DFT results

Br-terminated Si(100)-(2×1) (one Br per dimer atom), one impact of a neutral 25 eV Ar atom, incident along the normal, on a line that passes 0.53 Å from Si 2.5 Å below the top and 1.39 Å from Si 3.8 Å below the top, slab at 0 K, depths below the host's highest atom, negative above it by r2SCAN molecular dynamics (remark: one trajectory, not a mean) -> change in potential energy ΔU at t = 464.7 fs 8.74 eV, change in potential energy ΔU at t = 506.7 fs 8.86 eV
pristine Pt(111), one impact of a neutral 14.3 eV Xe atom, approach at 45° from perpendicular, extrapolated incoming path passing two first-layer Pt atoms at 1.53 and 1.54 Å, target temperature 0 K, depth increasing inward from the highest host atom by r2SCAN molecular dynamics (remark: one trajectory, not a mean) -> change in potential energy ΔU at t = 1.3 fs -0.06 eV, change in potential energy ΔU at t = 16.5 fs -0.10 eV, change in potential energy ΔU at t = 30.6 fs -0.11 eV, change in potential energy ΔU at t = 44.8 fs -0.01 eV, change in potential energy ΔU at t = 59 fs 0.38 eV, change in potential energy ΔU at t = 73.6 fs 2.05 eV
Si0.5Ge0.5(100)-(2×1), with one H on each dimer atom, then modified (added HF: 2.4 per nm²), recoil ejection of SiF3 from the surface, kick along the outward normal to the group SiF3 as a whole, which has 1 Si-Ge bond to the surface and whose Si lies 1.01 Å below the highest atom, 1.22 nm² cell at 0 K, one trajectory after a recoil of 4.088 eV by r2SCAN molecular dynamics -> change in potential energy ΔU at t = 17.8 fs 0.59 eV, change in potential energy ΔU at t = 37.3 fs 1.41 eV, change in potential energy ΔU at t = 59.8 fs 2.10 eV, change in potential energy ΔU at t = 89.8 fs 2.84 eV, change in potential energy ΔU at t = 131.8 fs 3.29 eV
rearranged form of amorphous SiO2 with F, one impact of a neutral 35 eV Ar atom, incident along the normal, aimed at a point 0.1 Å from the middle of the widest gap between the top atoms, on a line that passes 1.84 Å from F 0.5 Å below the top and 1.56 Å from O 1.2 Å below the top, slab at 0 K, depths below the host's highest atom, negative above it by r2SCAN molecular dynamics (remark: the total energy wasn't well conserved; one trajectory, not a mean; a learned potential made the glass) -> change in potential energy ΔU at t = 1 fs -0.02 eV, change in potential energy ΔU at t = 6 fs 0.08 eV, change in potential energy ΔU at t = 11 fs 0.82 eV, change in potential energy ΔU at t = 16.1 fs 3.37 eV, change in potential energy ΔU at t = 21.6 fs 5.84 eV, change in potential energy ΔU at t = 27.3 fs 4.15 eV
pristine W(100), one impact of a neutral 15 eV He atom, incident along the normal, on a line that passes 0.19 Å from W 1.5 Å below the top and 0.21 Å from W 4.7 Å below the top, slab at 0 K, depths below the host's highest atom, negative above it by r2SCAN molecular dynamics (remark: one trajectory, not a mean) -> change in potential energy ΔU at t = 0.5 fs 0.11 eV, change in potential energy ΔU at t = 2.9 fs 0.36 eV, change in potential energy ΔU at t = 5.4 fs 0.97 eV, change in potential energy ΔU at t = 7.9 fs 2.23 eV, change in potential energy ΔU at t = 10.6 fs 4.06 eV, change in potential energy ΔU at t = 14.2 fs 13.96 eV
surface-fluorinated monoclinic HfO2(-111) (F areal density 18.3 nm⁻²), one impact of a neutral 35 eV Ar atom, incident along the normal, aimed at a point 0.1 Å from the highest Hf atom, on a line that passes 0.54 Å from F 1.8 Å above the top and 0.10 Å from Hf at the top, slab at 0 K, depths below the host's highest atom, negative above it by r2SCAN molecular dynamics (remark: one trajectory, not a mean) -> change in potential energy ΔU at t = 214.7 fs 14.21 eV, change in potential energy ΔU at t = 298.1 fs 12.03 eV
free sheet of graphene, one impact of a neutral 35 eV Ar atom, incidence along the surface normal, impact parameters of 1.10 Å and 1.11 Å with respect to two first-layer C atoms, surface temperature 0 K, depth counted downward from the top host atom by r2SCAN molecular dynamics (remark: one trajectory, not a mean) -> change in potential energy ΔU at t = 1 fs -0.02 eV, change in potential energy ΔU at t = 6 fs 0.38 eV, change in potential energy ΔU at t = 11.1 fs 3.39 eV, change in potential energy ΔU at t = 16.7 fs 13.38 eV, change in potential energy ΔU at t = 19.5 fs 17.83 eV, change in potential energy ΔU at t = 27.1 fs 19.98 eV